Calculated properties

Calculations on the (01-14) surface of Sc6N7 [P-3m1] with r2SCAN yield an electron work function of 2.89 eV.